First-principles data

With PBE, we obtain for In3Y5 (space group P63/mcm) a net moment of 0.00 μB/atom.
With r²SCAN, we obtain for ZnAc2O4 (space group Cmce) a net moment of 0.00 μB/atom.
With r²SCAN, we obtain for Rh2VSn (space group Fm-3m) a net moment of 0.74 μB/atom.
Calculations on SrBe2N2 (space group I4/mcm) with r²SCAN+rVV10 yield a net moment of 0.00 μB/atom.
Calculations on MgCdSiSe4 (space group I-4) with r²SCAN+rVV10 yield a net moment of 0.00 μB/atom.
With r²SCAN, we obtain for CdSrF4 (space group P4/mmm) a net moment of 0.00 μB/atom.
Calculations on GaRh2La2 (space group C2/c) with r²SCAN yield a net moment of 0.00 μB/atom.
Calculations on CsWO4H (space group P21) with r²SCAN yield a net moment of 0.00 μB/atom.
With r²SCAN, we obtain for Gd2EuO4Cl (space group I-4m2) (remark: the magnetic order is undecided) a net moment of 0.00 μB/atom.
Calculations on HoSbTe (space group Cmcm) with PBE (remark: 4f moments left out) yield a net moment of 0.00 μB/atom.
Calculations on vacancy-ordered double perovskite Cs2SnBr6 (space group Fm-3m) with r²SCAN yield a net moment of 0.00 μB/atom.
With r²SCAN+rVV10, we obtain for MnCr (space group Pm-3m) a net moment of 0.38 μB/atom.
With r²SCAN, we obtain for Sn2GaNi2 (space group P-3m1) a net moment of 0.00 μB/atom.
Calculations on Sc2CBr2 (space group R-3m) with r²SCAN+rVV10 yield a net moment of 0.00 μB/atom.
With r²SCAN+rVV10, we obtain for AuPt4Y4Sr (space group Cmcm) a net moment of 0.00 μB/atom.
With r²SCAN, we obtain for TbRe2SiC (space group Cmcm) (remark: 4f moments left out) a net moment of 0.00 μB/atom.
With r²SCAN, we obtain for barium hydride fluoride (space group P42/mmc) a net moment of 0.00 μB/atom.
Calculations on Bi2Zr3H4 (space group I4/mmm) with r²SCAN+rVV10 yield a net moment of 0.00 μB/atom.
With r²SCAN, we obtain for AgPtPd (space group Imm2) a net moment of 0.00 μB/atom.
With r²SCAN, we obtain for Ga3Tc2Zr3B (space group P63/mcm) a net moment of 0.00 μB/atom.
With r²SCAN+rVV10, we obtain for NiLa2I (space group Pnma) a net moment of 0.10 μB/atom.
Calculations on Au2Th3BaGe4 (space group R-3m) with r²SCAN yield a net moment of 0.00 μB/atom.
Calculations on MoTiLi2O6 (space group Pnn2) with r²SCAN+rVV10 yield a net moment of 0.00 μB/atom.
Calculations on IrTcSmP2 (space group P4/nmm) with LDA (remark: 4f moments left out) yield a net moment of 0.00 μB/atom.